## trigonal PtSSe in P3m1, 2D slab, 5-layer stack
rev-vdW-DF2 results
average nearest-neighbor distance: 2.459 angstrom
z_max − z_min of the atomic positions: 22.32 angstrom
mean spacing of neighbouring layers: 4.944 angstrom

## MgSiN2 in R-3m, (11-20) surface, 5.7 Å film
r2SCAN results
average nearest-neighbor distance: 1.831 angstrom
slab thickness d between the centres of the outermost atoms: 4.865 angstrom
shortest nearest-neighbor distance: 1.722 angstrom

## tetragonal Fe2CoAl(110) slab in P4/mmm, 7.7 Å thin film
PBEsol results
average nearest-neighbor distance: 2.389 angstrom
slab thickness d between the centres of the outermost atoms: 6.113 angstrom
shortest nearest-neighbor distance: 2.344 angstrom

## CoNi2Si6 in Immm, (100) surface, 5.7 Å film
PBEsol results
average nearest-neighbor distance: 2.299 angstrom
slab thickness d between the centres of the outermost atoms: 3.861 angstrom
shortest nearest-neighbor distance: 2.270 angstrom

## trigonal ZnSiN2(11-20) slab in P3m1, 9.1 Å thin film
PBEsol results
average nearest-neighbor distance: 1.764 angstrom
slab thickness d between the centres of the outermost atoms: 8.275 angstrom
shortest nearest-neighbor distance: 1.639 angstrom

## monoclinic AgAl4(100) slab in C2/m, 4.1 Å thin film
PBEsol results
average nearest-neighbor distance: 2.687 angstrom
slab thickness d between the centres of the outermost atoms: 2.423 angstrom
shortest nearest-neighbor distance: 2.651 angstrom

## L11 NiCu(10-10) slab, 5.0 Å thin film
PBEsol results
average nearest-neighbor distance: 2.404 angstrom
slab thickness d between the centres of the outermost atoms: 4.201 angstrom
shortest nearest-neighbor distance: 2.352 angstrom

## B82-Zr2Al(11-20) slab in P63/mmc, 4.9 Å thin film
PBEsol results
average nearest-neighbor distance: 2.869 angstrom
slab thickness d between the centres of the outermost atoms: 2.667 angstrom
shortest nearest-neighbor distance: 2.840 angstrom

## orthorhombic Ti2CrSi6(001) slab in C222, 6.4 Å thin film
PBE results
remark: doubtful
average nearest-neighbor distance: 2.497 angstrom
slab thickness d between the centres of the outermost atoms: 4.387 angstrom
shortest nearest-neighbor distance: 2.462 angstrom

## Cs4PBr in R-3m, (11-20) surface, 9.4 Å film
PBE results
average nearest-neighbor distance: 3.466 angstrom
slab thickness d between the centres of the outermost atoms: 7.566 angstrom
shortest nearest-neighbor distance: 3.231 angstrom

## orthorhombic WMo(001) slab in Imma, 13.3 Å thin film
r2SCAN results
average nearest-neighbor distance: 2.686 angstrom
slab thickness d between the centres of the outermost atoms: 11.09 angstrom
shortest nearest-neighbor distance: 2.639 angstrom

## Ti2SeS3, sheet
PBE results
average nearest-neighbor distance: 2.434 angstrom
z_max − z_min of the atomic positions: 3.152 angstrom
unit-cell parameter a: 3.380 angstrom
lattice constant b: 5.850 angstrom
mean S–neighbor distance (3 nearest neighbors): 2.445 angstrom
mean Se–neighbor distance (3 nearest neighbors): 2.601 angstrom